Computed values

When ZnHgCd$_2$S$_4$ (No. 6) is calculated with DFT (r2SCAN), the volume is 24.0 Å³/atom. We ran DFT (r2SCAN) on V$_5$Ge (No. 65) (under biaxial strain of +1.5% in the (100) plane) and found that its volume is 13.5 Å³/atom.